First-principles data

PBEsol predicts that orthorhombic PtCo6Ir (Pmmm, orthorhombic) has a density of states within about 0.4 eV of the Fermi level of 1.259 states/eV per atom, a spin polarisation near the Fermi level of -35.54 % and a largest spin moment on one atom of 1.770 μB.
PBEsol gives the (001) surface of PdAg2 (I4/mmm) (5.9 Å film) a density of states within about 0.2 eV of the Fermi level of 0.367 states/eV per atom.
r2SCAN predicts that a slab model of the (110) surface of ZnIr4Fe (around 8 angstroms thick, outermost iron swapped out for manganese) has a density of states within about 0.2 eV of the Fermi level of 1.000 states/eV per atom, a spin polarisation near the Fermi level of 2.98 % and a largest spin moment on one atom of 3.998 μB.
r2SCAN+D3(BJ) predicts that the (010) surface of monoclinic ordered In0.5Ga1.5NAs (Cm, monoclinic) (3.6 Å thick film) has a surface energy of 0.11 J/m².
r2SCAN gives neutral V_{Nb} in tetragonal BiGaCo2Nb2 (I-42d, tetragonal) (supercell size: 24 atoms) (remark: doubtful) a net spin moment of the cell of 0.333 μB and a largest spin moment on one atom of 0.926 μB.
HSE06+D3 gives an atomically thin sheet of monoclinic TiS2I2 (C2/m, monoclinic) (1 monolayer) an electron affinity of 4.62 eV.
r2SCAN predicts that the (100) surface of orthorhombic ordered Mg0.5Cd0.5S (Pna21, orthorhombic) (7.1 Å thick film) has an electron affinity of 3.62 eV.
HSE06 predicts that orthorhombic Pb6Se5Te (Pmmm, orthorhombic) has a computed widest gap near the Fermi level of 0.654 eV and a computed gap between filled and empty levels of 0.654 eV.
PBEsol gives tetragonal RhRuSrSi2 (I-4m2, tetragonal) a bulk modulus of 102 GPa.
r2SCAN predicts that a neutral O interstitial in Ba3HfFe2O9 (P-3m1) (30-atom cell) has a largest shift of a host atom of 0.679 Å.
r2SCAN gives Pt_{Rh} in cubic ZnRhScMg (F-43m, cubic) (1 of 8 replaced) a substitution energy of -0.98 eV.
r2SCAN gives neutral V_{Ti} in tetragonal RhNb4Ti4 (I4/mmm, tetragonal) (supercell size: 27 atoms) a mean outward shift of the defect site's first shell of neighbours of -0.031 Å and a largest shift of a host atom of 0.248 Å.